{"formula": "magnesium platinum aluminum germanide Mg3PtAl3Ge2", "sg": "P-62m, No. 189", "xc": "r2SCAN", "density of states within about 0.2 eV of the Fermi level [states/eV per atom]": 0.202}
{"formula": "La2AsTe", "sg": "P4/mmm, No. 123", "xc": "PBEsol", "density of states within about 0.2 eV of the Fermi level [states/eV per atom]": 0.406, "mean Fermi velocity [10⁵ m/s]": 6.442, "shear modulus (Hill average) [GPa]": 36.12, "Young's modulus (Hill average) [GPa]": 91.99, "elastic constant C11 [GPa]": 114.3, "elastic constant C12 [GPa]": 71.32}
{"formula": "intermetallic MoRu2Al", "case": "film with its surfaces parallel to the (110) planes, approximately 8 Å thick, with Cu on the outermost Ru sites", "xc": "r2SCAN", "density of states within about 0.2 eV of the Fermi level [states/eV per atom]": 0.614}
{"formula": "CaRh2Al2", "sg": "P4/nmm", "case": "(100) surface, 6.4 Å film", "xc": "r2SCAN", "density of states within about 0.2 eV of the Fermi level [states/eV per atom]": 0.429}
{"formula": "gallium tin antimonide GaSn2Sb", "sg": "I-42d, No. 122", "case": "(110) slab, 4.5 Å thick", "xc": "optB88-vdW", "density of states within about 0.2 eV of the Fermi level [states/eV per atom]": 0.380}
{"formula": "SrPtGe", "sg": "P213", "case": "(001) surface, 13.2 Å film", "xc": "HSE06", "density of states within about 0.2 eV of the Fermi level [states/eV per atom]": 0.279}
{"formula": "intermetallic BaIr", "sg": "P63/mmc, No. 194", "case": "(11-20) slab, 10.5 Å thick", "xc": "BEEF-vdW", "remark": "doubtful", "density of states within about 0.2 eV of the Fermi level [states/eV per atom]": 0.570}
{"formula": "intermetallic LaYAgCu", "sg": "F-43m, No. 216", "case": "(110) slab, 7.6 Å thick", "xc": "PBEsol", "density of states within about 0.2 eV of the Fermi level [states/eV per atom]": 1.105}
{"formula": "intermetallic IrRh3", "sg": "I4/mmm, No. 139", "case": "(100) slab, 7.6 Å thick", "xc": "r2SCAN", "density of states within about 0.2 eV of the Fermi level [states/eV per atom]": 1.789}
{"formula": "intermetallic Pt2Ag3", "sg": "I4/mmm, No. 139", "case": "(101) slab, 5.5 Å thick", "xc": "PBEsol", "remark": "doubtful", "density of states within about 0.2 eV of the Fermi level [states/eV per atom]": 0.728}
{"formula": "Hf2VSe3Te3", "sg": "Cm, No. 8", "case": "2D sheet, 2-layer", "xc": "rVV10", "density of states within about 0.2 eV of the Fermi level [states/eV per atom]": 0.476, "spin polarisation near the Fermi level [%]": 69.49, "largest spin moment on one atom [μB]": 1.491}
{"formula": "intermetallic Sc4AuGa3", "sg": "P4/mmm, No. 123", "case": "(110) slab, 4.7 Å thick", "xc": "r2SCAN", "density of states within about 0.2 eV of the Fermi level [states/eV per atom]": 1.124}
{"formula": "Zr3W3N4", "sg": "C2", "case": "(100) surface, 7.8 Å film", "xc": "HSE06", "density of states within about 0.2 eV of the Fermi level [states/eV per atom]": 0.273}
{"formula": "intermetallic HfTiMoPd", "sg": "P4mm, No. 99", "xc": "LDA (VWN)", "density of states within about 0.2 eV of the Fermi level [states/eV per atom]": 0.686, "mean Fermi velocity [10⁵ m/s]": 3.576}
{"formula": "Ti2Ta", "case": "(10-11) film, about 9 Å thick, with Sc for the outermost Ti", "xc": "N12-SX", "density of states within about 0.2 eV of the Fermi level [states/eV per atom]": 0.840}
{"formula": "intermetallic Ba4Ga", "sg": "I4/m, No. 87", "case": "(101) slab, 11.6 Å thick", "xc": "PBEsol", "density of states within about 0.2 eV of the Fermi level [states/eV per atom]": 1.240}
{"formula": "CaGe2P2", "sg": "R-3m, No. 166", "xc": "r2SCAN+rVV10", "density of states within about 0.2 eV of the Fermi level [states/eV per atom]": 0.064}
{"formula": "titanium bismuth nitride Ti6Bi2N", "case": "film with its surfaces parallel to the (0001) planes, around 14 Å in thickness, indices relative to the ordered structure's axes, outermost Bi exchanged for Sb", "xc": "PBEsol", "density of states within about 0.2 eV of the Fermi level [states/eV per atom]": 1.247, "spin polarisation near the Fermi level [%]": -2.02, "largest spin moment on one atom [μB]": 0.229}
{"formula": "Zr4SnC2Sb", "sg": "P-6m2, No. 187", "xc": "r2SCAN", "density of states within about 0.2 eV of the Fermi level [states/eV per atom]": 0.479}
{"formula": "niobium germanide Nb3Ge2", "sg": "P4/mbm, No. 127", "case": "(100) slab, 3.4 Å thick", "xc": "PBEsol", "density of states within about 0.2 eV of the Fermi level [states/eV per atom]": 1.073}
{"formula": "VMo", "sg": "P4/nmm", "case": "(100) surface, 12.2 Å film", "xc": "r2SCAN+D3(BJ)+SOC", "remark": "doubtful: the cells may differ in a second way, such as a distortion that only some of them made, so their differences needn't come from the stated change", "density of states within about 0.2 eV of the Fermi level [states/eV per atom]": 0.894}
{"formula": "intermetallic SrNi4In2", "sg": "I4/mcm, No. 140", "case": "(100) slab, 7.8 Å thick", "xc": "vdW-DF-cx", "density of states within about 0.2 eV of the Fermi level [states/eV per atom]": 0.925}
{"formula": "intermetallic WNi2", "case": "film with its surfaces parallel to the (110) planes, approximately 11 Å thick, {111} in cubic notation", "xc": "SOGGA", "density of states within about 0.2 eV of the Fermi level [states/eV per atom]": 0.729}
{"formula": "titanium vanadium molybdenum carbide Ti2VMoC4", "sg": "R3m, No. 160", "xc": "PBEsol", "density of states within about 0.2 eV of the Fermi level [states/eV per atom]": 0.444, "shear modulus (Hill average) [GPa]": 203.6, "Young's modulus (Hill average) [GPa]": 499.5, "elastic constant C11 [GPa]": 571.6, "elastic constant C12 [GPa]": 151.6, "elastic constant C13 [GPa]": 191.1}